Simulation summary

orthorhombic La4PtO8 in Cmmm, at the lattice parameters of La4NiO8
functional: GW (G0W0@r²SCAN)
theoretical smallest direct gap: 3.216 eV

hexagonal AgH in P6_3mc
functional: PBEsol+D3(BJ)
theoretical smallest direct gap: 1.879 eV

trigonal Mo2W2S7Te in P3m1, +1.6% uniaxial deformation along [11-20]
functional: GFN1-xTB (tight binding)
theoretical smallest direct gap: 1.256 eV

trigonal CsNa4LiBi2 in P3m1
functional: HSEsol
remark: doubtful: the gap is so narrow that the bands may be crossed or inverted
theoretical smallest direct gap: 0.101 eV